Crystal, Case, Method, Remark, Result
"H-covered Si(001)-(2×1) with unrebonded SB step edges, apart from the reacting sites", "reaction SiH3CH3(g) → SiH2CH3* + H* (dissociative adsorption) at two neighbouring atoms of a step's edge (bare Si and bare Si), periodic surface cell, 4.73 nm²", HSE06-D3(BJ)//r2SCAN+rVV10, r2SCAN+rVV10 missed its lab check on barriers; a spin crossing wasn't calculated, "activation energy from the adsorbed state 0.18 eV; transition-state energy relative to the separated reactants -0.27 eV; E_a,rev 2.29 eV; overall energy barrier (largest rise from any state to a later one) 0.18 eV"
amorphous SiO2 with 1.4 free OH per nm², "etch step (*O)3Si(OH) + HCl(g) → (*O)3SiCl + H2O(g) (HCl replacing OH), at the Si that starts bonded to O at 1.62, O at 1.64, O at 1.64 and O at 1.66 Å, whose 1.62 Å bond breaks, 1.45 nm² cell", r2SCAN+rVV10, "this method missed its lab check on barriers; one patch of a glass that a learned potential made; one site of one small amorphous model; other bonds change too; the surface is metastable, as it has a lower form", activation energy from the adsorbed state 1.15 eV; transition-state energy relative to the separated reactants 0.76 eV; backward barrier from the surface-bound products 0.99 eV
Si0.5Ge0.5(100)-(2×1) with its dimer atoms each bearing one F, "etch step F2(g) → F (on a further Si) + F (on its neighbour Si and a further Ge), with the surface's Si-Ge parted (the first reaction of F2 near the Si-Ge dimer bond of (*Ge)(*GeF)(*Si)SiF), initial first coordination shell of one Si: F, Si, Ge and Ge at 1.59, 2.36, 2.39 and 2.47 Å respectively, in-plane cell area 1.22 nm²", r2SCAN+rVV10, this method missed its lab check on barriers; another bond may react more easily; one random arrangement of the alloy, activation energy from the adsorbed state 0.06 eV; transition-state energy relative to the separated reactants -0.19 eV; reverse reaction barrier 5.47 eV; overall barrier (largest rise from any state to a later one) 0.06 eV
β-Si3N4(0001) slab with coverages of 6.0 nm⁻² for Si-H and 6.0 nm⁻² for NH, "reaction Si-H* + aniline → Si-NHPh* + H2, simulation cell cross-section 1.50 nm²", r2SCAN+rVV10, this method missed its lab check on barriers, activation barrier from the adsorbed state 2.32 eV; transition-state energy relative to the separated reactants 1.69 eV